According to r²SCAN+rVV10, the (10-1) surface of Ba2BiNbO6 (C2/m) has a surface energy σ of 0.78 J/m². According to r²SCAN+rVV10, tetragonal Ag2 Ge1 Hg1 Te4(1 0 1) surface (I-42m, #121) (remark: perhaps lowered by a distortion) has a surface energy σ of 0.36 J/m². At the r²SCAN level, a (01-15)-oriented surface of rhombohedral Sc2Ni3Be intermetallic (R-3m, #166) (non-spin-polarized) shows a surface energy σ of 1.81 J/m². According to r²SCAN, a (10-11)-oriented surface of hexagonal uranium iridium boride (UIr3B2) (P6/mmm, #191) has a surface energy σ of 1.96 J/m². At the r²SCAN level, a (5 0 1)-oriented surface of tetragonal niobium cobalt silicide (Nb4Co4Si7) (I4/mmm, #139) (non-spin-polarized) shows a surface energy σ of 2.45 J/m². At the r²SCAN level, a (0 0 1)-oriented surface of monoclinic Ni7Sn8 intermetallic (P2/m, #10) (non-spin-polarized) shows a surface energy σ of 1.08 J/m². At the r²SCAN level, the (201) surface of NiPdSn4 (P4/mmm) (no spin) shows a surface energy σ of 0.65 J/m². At the r²SCAN+U level, a (10-17)-oriented surface of rhombohedral magnesium manganese tungsten oxide (Mg2MnWO6) (R3, #146) shows a surface energy σ of 1.10 J/m². According to r²SCAN, a (0 1 0)-oriented surface of orthorhombic manganese arsenide (Mn5As4) (Cmc2_1, #36) has a surface energy σ of 0.81 J/m². At the r²SCAN level, orthorhombic As1 Ge1 Ir1(1 1 0) surface (Pmn2_1, #31) shows a surface energy σ of 1.28 J/m². According to r²SCAN, a (2 1 1)-oriented surface of cubic Co7Ir intermetallic (Fm-3m, #225) has a surface energy σ of 2.59 J/m². At the r²SCAN level, the (110) surface of Mn3Si (Fm-3m) shows a surface energy σ of 1.78 J/m². At the r²SCAN level, beta-hafnium metal(3 2 1) surface (remark: perhaps lowered by a distortion) shows a surface energy σ of 1.56 J/m². According to r²SCAN, the (110) surface of IrHgIn3 (Pm-3m) has a surface energy σ of 0.87 J/m². According to r²SCAN, a (1 3 0)-oriented surface of orthorhombic AcMg2Cu intermetallic (Cmcm, #63) has a surface energy σ of 0.86 J/m². According to r²SCAN, a (10-10)-oriented surface of hexagonal Sc3Pd2In3 intermetallic (P-62m, #189) has a surface energy σ of 1.25 J/m².